Calculated properties

Formula & Symmetry & Case & measured & Method & Remark & Result \\
\hline
Ta2O5 & Pmmn & - & Ta2O5 (phase not stated): band gap 3.85 eV (crystalline) & DFT-PBE & - & calculated band gap E$_{g}$ 2.01 eV \\
La$_{3}$AlO$_{6}$ & Pm, No. 6 & - & - & DFT-PBEsol & doubtful: it relaxed to a cell whose proportions differ from the given one's by over 8% & hole conductivity effective mass (directional harmonic mean) 2.482 m_e \\
Ir$_{2}$Pd$_{2}$AlAs & P4mm, No. 99 & - & - & PET-MAD-S 1.6 (machine-learned potential) & - & frequency of the lowest Γ-point optical mode (negative values denote imaginary frequencies) 52.34 cm-1 \\
WV3Si2Ge2 & Pm & - & - & vdW-DF-cx & - & density of electronic states g(E) within roughly 0.2 eV on either side of the Fermi level 0.648 states/eV per atom \\
CoNi$_{7}$Si$_{4}$ & P$\bar{3}$m1, No. 164 & - & - & WC & doubtful: it includes the strain energy of another functional's geometry & E$_{f}$ -0.52 eV atom⁻¹ \\
LiPtCd$_{2}$ & Fm$\bar{3}$m, No. 225 & - & - & DFT-PBE & - & frequency of the lowest Γ-point optical mode (negative values denote imaginary frequencies) 116.3 cm-1 \\
HfNbTi$_{2}$O$_{8}$ & Pm, No. 6 & - & - & revTPSS & doubtful & density of electronic states g(E) within roughly 0.4 eV on either side of the Fermi level 0.311 states/eV per atom; degree of spin polarisation around E$_{F}$ 44.72 % \\
MoAl & Cmmm, No. 65 & +4.5% uniaxial strain along [100] & - & PET-OMat-S (machine-learned potential) & without LO-TO splitting & highest optical phonon frequency at Γ 348 cm-1 \\
Ga5AlN6 & P3m1 & +2.4% biaxial strain in the (0001) plane, other dimensions held & - & GFN1-xTB (tight binding) & - & E$_{strained}$ − E$_{unstrained}$ 10.38 meV per atom; mean in-plane stress σ$_{∥}$ (positive = tensile) 5.044 GPa \\
ZrMnAu & C2/m, No. 12 & -2% biaxial strain in the (010) plane & - & DFT-PBEsol & - & density of electronic states g(E) within roughly 0.2 eV on either side of the Fermi level 0.864 states/eV per atom; degree of spin polarisation around E$_{F}$ 0.97 %; maximum site-projected spin moment 3.119 Bohr magnetons; E$_{strained}$ − E$_{unstrained}$ 5.478 meV per atom; mean in-plane stress σ$_{∥}$ (positive = tensile) -2.171 GPa \\
CsAu3Se2 & P-3m1 & -1.5% biaxial strain in the (10-10) plane & - & DFT-PBEsol & - & frequency of the lowest Γ-point optical mode (negative values denote imaginary frequencies) 36.70 cm-1; average high-frequency dielectric constant 6.949; long-wavelength index of refraction (isotropic average) 2.636 \\
cubic perovskite BaTiO$_{3}$ & - & +3% biaxial strain in the (110) plane, other dimensions held & - & CHGNet 0.3.0 (machine-learned potential) & - & E$_{strained}$ − E$_{unstrained}$ 26.64 meV per atom; mean in-plane stress σ$_{∥}$ (positive = tensile) 10.36 GPa \\
Sn3Si5 & P-43m & - & - & B3LYP & - & calculated band gap E$_{g}$ 1.66 eV \\
Ge$_{2}$SbGaTe$_{5}$ & P3m1, No. 156 & - & - & PBE+rVV10L & - & mean atomic volume 28.3 Å3/atom \\
ScGaN2 & R-3m & - & - & DFT-HSE06 & - & calculated lowest direct bandgap 4.277 eV \\
wurtzite SiC & - & - & SiC (4H, P63mc): Poisson's ratio 0.14; SiC (6H, P63mc): Knoop hardness 2460 kgf/mm²; SiC (phase not stated): shear modulus 187 GPa (ceramic), Young's modulus 470 GPa (293 K), longitudinal speed of sound 13.06 km/s (approximate) & SevenNet-l3i5 (machine-learned potential) & - & Hill-averaged shear modulus G$_{H}$ 122.8 GPa; Young's modulus (Voigt–Reuss–Hill average) 309.7 GPa; ΔE (vs. R3m phase) 1.34 meV per atom; Poisson's ratio (Voigt–Reuss–Hill average) 0.261; estimated Vickers hardness (empirical correlation) 18.54 GPa; isotropic aggregate V$_{P}$ 10.94 km s⁻¹ \\
MgGeO$_{2}$ & P4mm, No. 99 & at 1 GPa & - & HSE06@PBE & - & calculated band gap E$_{g}$ 2.11 eV \\
fluorite-type CoSi2 & Fm-3m & -1.5% biaxial strain in the (111) plane & - & PET-OMAD-S (machine-learned potential) & without LO-TO splitting & highest optical phonon frequency at Γ 353 cm-1 \\
tetragonal In₅AlBi₆ & P4̄m2 & - & - & DFT-PBEsol & - & mean atomic volume 28.7 Å3/atom \\
BeCd$_{4}$Se$_{2}$Te$_{3}$ & Cm, No. 8 & -2% uniaxial strain along [001] & - & DFT-PBEsol & - & mean atomic volume 28.7 Å3/atom \\
Ti5CN4 & Immm & -2.4% uniaxial strain along [001], other dimensions held & - & DFT (LDA) & - & density of electronic states g(E) within roughly 0.2 eV on either side of the Fermi level 0.368 states/eV per atom \\
ScAuF$_{4}$ & R$\bar{3}$m, No. 166 & - & - & mBJ & - & average electron effective mass 0.94 m_e \\
YSc$_{2}$GaN$_{4}$ & I4/mmm, No. 139 & -3% biaxial strain in the (100) plane & - & DFT-PBEsol & - & mean atomic volume 11.2 Å3/atom \\
ordered GeS$_{0.6}$Te$_{0.4}$ & I4/mmm, No. 139 & - & - & DFT-PBE & - & mean atomic volume 23.5 Å3/atom \\